First-principles data

Task: estimate the GAM result for ScAl2N3 (I-4m2) (-1.5% uniaxial strain along [100]).
Answer: energy relative to the unstrained structure 1.985 meV/atom and uniaxial tensile stress (negative in compression) -3.866 GPa

Task: estimate the MACE-MPA-0 (machine-learned potential) result for CsPbInCl6 (No. 149) (uniaxial strain ε = -2.4% along [11-20]).
Answer: energy relative to the unstrained structure 0.788 meV/atom and uniaxial tensile stress (negative in compression) -0.251 GPa

Task: estimate the r2SCAN result for Ca4MgTe5 (No. 71) (-1% equibiaxial strain in (001)).
Answer: energy relative to the unstrained structure 1.691 meV/atom and avg. in-plane stress (+ = tension) -0.878 GPa

Task: estimate the PET-OMat-S (machine-learned potential) result for hexagonal gallium sesquisulfide (+1% equibiaxial strain in (11-20)).
Answer: energy relative to the unstrained structure 1.114 meV/atom and avg. in-plane stress (+ = tension) 0.758 GPa